Computed values

[r2SCAN] Al4NiCa in Pmma: volume per atom = 17 Å³/atom
[r2SCAN] Al4IrSc5 in P4/mmm: mean Sc Bader volume = 11.9 Å^3, mean Ir Bader volume = 27.1 Å^3, mean Al Bader volume = 24.9 Å^3
[r2SCAN] Al3Cu2IrZrHf2 in Amm2: D(EF) with spin-orbit interaction = 0.66 per eV per atom, E_coh with spin-orbit coupling = 5.38 eV/atom
[r²SCAN+U] BaCo2(PO4)2 in P21/c: elastic constant C46 = -12.3 GPa
[r²SCAN with spin–orbit coupling] La5AgTe8 in I-4: spin-orbit-induced spin splitting in the valence band = 0.00 meV, conduction-band spin splitting Δc = 0.00 meV, conduction-band spin-splitting coefficient α = 0.06 eV Å
[r²SCAN+U+rVV10 shifted to the HSE06 gap] RhMn2O6 in P-31m: refractive index extrapolated to infinite wavelength = 2.75, electronic dielectric constant = 7.54, n at 589 nm = 2.81, static electronic birefringence = 0.634, refractive-index anisotropy at 589 nm = 0.477, lowest photon energy with direct absorption coefficient α_dir ≥ 1 μm⁻¹ = 1.43 eV
[r2SCAN] MgRh2Sn2 in P4/mbm: average interband ε₂ between 800 and 2500 nm = 29
[r²SCAN+rVV10] K3Er2YS6 in C2/m: me* (DOS) = 1.4 m_e, effective conduction band density of states (300 K) = 4.1e+19 cm^-3, energy of the next conduction band above the lowest one = 0.49 eV, effective mass of holes = 0.87 m_e, valence-band density-of-states effective mass = 1.7 m_e, Nv at 300 K = 5.4e+19 cm^-3
[r²SCAN+U+rVV10 shifted to the HSE06 gap] ScVCl6 in C2/c: refractive index n in the crystallographic c direction at λ = 589 nm = 1.89, real part of the refractive index for E ∥ a at 589 nm = 1.95, refractive index n along [010] at λ = 589 nm = 1.95
[r²SCAN+rVV10] BiLa3S2 in P-3m1: absorption cross section per unit volume of a small sphere in water from 400 to 700 nm = 18 μm²/μm³, absorption cross section per unit volume of a small sphere in water from 700 to 1350 nm = 16 μm²/μm³
[r2SCAN] sodium hydride in Pm-3m: number of 1s electrons per hydrogen atom in filled states = 1.6, barycentre of the filled part of the H 1s band referenced to the valence band edge Ev = -2.84 eV
[r2SCAN] BaSr7Ti8O24 in Pm-3m: volume per atom = 12 Å³/atom
[r2SCAN] AlTl2RbF6 in R-3m: me* = 0.59 m_e
[r2SCAN] NbAsO4 in Pnna: a-axis hole effective mass = 2.5 m_e, m*h,∥c = 2.7 m_e, hole eff. mass (b direction) = 4.7 m_e
[r2SCAN] gadolinium scandate in R-3: number of 5d electrons per gadolinium atom in filled states = 1.2, barycentre of the filled part of the Gd 5d band referenced to the valence band edge Ev = -2.14 eV, number of 4f electrons per gadolinium atom in filled states = 7.1, barycentre of the filled part of the Gd 4f band referenced to the valence band edge Ev = -1.94 eV, number of 3d electrons per scandium atom in filled states = 1.2, barycentre of the filled part of the Sc 3d band referenced to the valence band edge Ev = -2.05 eV
[r²SCAN with spin–orbit coupling] Sn2SiS4 in P2_1/c: spin-orbit-induced spin splitting in the valence band = 0.00 meV, linear-in-k valence-band spin-splitting parameter = 0.00 eV Å, conduction-band spin splitting Δc = 0.00 meV, conduction-band spin-splitting coefficient α = 0.00 eV Å